* ZrCr2 on InGaAs2(001): DFT-r2SCAN γ_int -0.10 J/m^2